Computed values

Within r²SCAN on HSE06 geometries, the Ti-N pair (TiHf–NO) in monoclinic hafnium(IV) oxide (charge 0, spin 1/2, on the O site with 3 Hf at a mean 2.08 Å, about C1 symmetry, nucleus: O with 3 Hf at 2.13 to 2.22 Å and 1 Ti at 2.29 Å, 2.89 Å from the atom with the most spin) (remark: this charge is never the stable one; in a test radical the isotropic part was over 25% off the all-electron value) is found to have a ¹⁷O isotropic hyperfine coupling constant of -8.76 MHz and a ¹⁷O anisotropic hfi parameter (A∥ − a)/2 of -3.38 MHz.
The vacancy-F pair (VO–FO) in theta-aluminum(III) oxide (charge 0, spin 1/2, on the O site with 3 Al at a mean 1.83 Å and the O site with 3 Al at a mean 1.79 Å, about C1 symmetry, nucleus: O with 4 Al at 1.79 to 2.04 Å, 3.06 Å from the atom with the most spin) was studied in r²SCAN on HSE06 geometries (remark: in a test radical the isotropic part was over 25% off the all-electron value), where its ¹⁷O isotropic hyperfine coupling constant equals -65.6 MHz and its ¹⁷O anisotropic hfi parameter (A∥ − a)/2 equals -6.21 MHz.
The Y-W pair (YZr–WHf) in hafnium zirconate (HfZrO4) (space group Pc, monoclinic) (polar orthorhombic phase, Hf and Zr in alternate (001) planes, charge -1, spin 1, about C1 symmetry, nucleus: O with 1 W at 2.05 Å, 1 Hf at 2.14 Å and 1 Zr at 2.16 Å, 2.05 Å from the atom with the most spin) was studied in HSE06, where its ¹⁷O isotropic hyperfine coupling constant equals 2.31 MHz, its ¹⁷O anisotropic hfi parameter (A∥ − a)/2 equals 2.29 MHz, its ¹⁷O quadrupole coupling constant equals 2.82 MHz, its EFG asymmetry (Vxx − Vyy)/Vzz equals 0.88, its N↑ − N↓ in the atom's Voronoi cell equals 0.072 electrons and its PAW-sphere s spin population of the atom equals -0.001 electrons.
Within PBEsol on HSE06 geometries, a substitutional Te impurity at the O site (TeO) in m-zirconium(IV) oxide (charge -1, spin 1/2, on the O site with 3 Zr at a mean 2.09 Å, about C1 symmetry, nucleus: O with 4 Zr at 2.14 to 2.23 Å, 2.14 Å from the atom with the most spin) is found to have a ¹⁷O isotropic hyperfine coupling constant of 2.04 MHz, a ¹⁷O anisotropic hfi parameter (A∥ − a)/2 of -2.68 MHz, a ¹⁷O quadrupole coupling constant of -0.89 MHz and a N↑ − N↓ in the atom's Voronoi cell of 0.035 electrons.